Computed values

Task: estimate the r2SCAN+D3(BJ) result for Bi substituting for Se (site 5 of 7) in Hf2Ta2Se7Te (Pm) (1 in 14).
Answer: substitution energy 2.47 eV

Task: estimate the r2SCAN meta-GGA result for a neutral Li vacancy in LiRuBi2O6 (P21/c) (40-atom cell, from the pure elements) (remark: not the ground state).
Answer: E_form 3.81 eV

Task: estimate the r2SCAN meta-GGA result for the (110) surface of Mn3Co (Fm-3m) (4.0 Å film).
Answer: N(E) within ~0.2 eV of EF 0.794 states/eV per atom, spin polarization near the Fermi level -48.67 % and maximum spin magnetic moment on a single atom 4.110 μB

Q: What does HSE06 hybrid DFT give for a neutral Sc vacancy defect (Vac_Sc) (site 1 of 2) in monoclinic Sc2InN3 (C2/c) (36-atom simulation cell)?
A: The calculated widest band gap in the vicinity of the Fermi level is 2.020 eV, the calculated energy gap between occupied and unoccupied states is 0.000 eV, the total magnetic moment per cell is 3 μB and the maximum spin magnetic moment on a single atom is 0.409 μB.

Q: What does HSE06 hybrid DFT give for tetragonal TaNbW4Mo10 (P4/mmm)?
A: The calculated energy gap is 0.00 eV.

Task: estimate the vdW-DF3-opt1 result for monoclinic Rb4ZnCdPbSn (Cm) (remark: doubtful: the gap is so narrow that the bands may be inverted).
Answer: electron band mass 0.34 m₀

Task: estimate the HSE06 hybrid DFT result for the (100) surface of Rh5Ge3 (Pbam) (8.1 Å film) (remark: doubtful: it includes the strain energy of another functional's geometry).
Answer: γ_surf 1.73 J m-2

Q: What does BEEF-vdW give for a (001) slab of cubic Rh4InSe8 (F-43m) (slab thickness = 10.5 Å)?
A: The workfunction is 5.47 eV.

Q: What does HSE06 hybrid DFT give for a (100) slab of tetragonal SrIrSi (P4/nmm) (slab thickness = 6.1 Å)?
A: The workfunction is 3.11 eV.

Q: What does vdW-DF3-opt2 give for rhombohedral NaAg2SbBr6 (R3)?
A: The calculated widest band gap in the vicinity of the Fermi level is 2.155 eV and the calculated energy gap between occupied and unoccupied states is 2.155 eV.

Task: estimate the MACE-MPA-0 (machine-learned potential) result for a (111) slab of cubic NiCd3 (Pm-3m) (slab thickness = 7.1 Å).
Answer: γ_surf 0.51 J m-2

Q: What does r2SCAN meta-GGA give for In-site Ge (Ge_In) in tetragonal In2AlTe4 (I-42m) (1 of 8 replaced) (remark: doubtful: it relaxed to a cell whose proportions differ from the given one's by over 8%)?
A: The substitution energy is 0.86 eV.

Q: What does DSH give for orthorhombic CsRb4I5 (Immm)?
A: The calculated widest band gap in the vicinity of the Fermi level is 6.640 eV and the calculated energy gap between occupied and unoccupied states is 6.640 eV.

Q: What does DFT (PBEsol) give for a (110) slab of monoclinic K2HgTe2 (C2/m) (slab thickness = 14.6 Å)?
A: The VBM depth below vacuum is 3.48 eV.

Task: estimate the HSE06 hybrid DFT result for SiGe (C2).
Answer: lattice parameter a 12.40 angstrom, unit-cell parameter b 5.545 angstrom, c-axis lattice parameter 8.773 angstrom, mass density 3.919 g/cm^3, average distance from each atom to its closest neighbor 2.380 angstrom and lattice parameter β (conventional cell) 135.0 °

Task: estimate the r2SCAN meta-GGA result for hexagonal BaRh3Ge2 (P6/mmm).
Answer: bulk modulus B 136 GPa